First-principles data

Formula & Symmetry & System & Method & Photon energy at which the absorption coefficient reaches 10 μm⁻¹ [eV] & Optical reflectivity at a wavelength of 589 nm [%] & n at 589 nm & Imaginary part of the refractive index at 589 nm & n at 193 nm & Imaginary part of the refractive index at 193 nm \\
\hline
ordered Mg0.5Cd0.5Se & Amm2 & -0.5% biaxial strain in the (100) plane & DD-r²SCANH & 4.018 & 14.83 & 2.252 & 0.000 & 2.645 & 1.209 \\